DFT results

Task: estimate the DFT-r2SCAN result for Cu in Fm$\bar{3}$m, cubic (in biaxial tension in (110), equal strains in the plane, free along its normal) (remark: past the first instability in r2SCAN).
Answer: distance between the Cu-Cu neighbours that the load stretches most (at 20% biaxial strain) 3.032 Å, distance between the Cu-Cu neighbours that the load stretches most (at 22% biaxial strain) 3.083 Å, distance between the Cu-Cu neighbours that the load stretches most (at 24% biaxial strain) 3.133 Å and distance between the Cu-Cu neighbours that the load stretches most (at 26% biaxial strain) 3.184 Å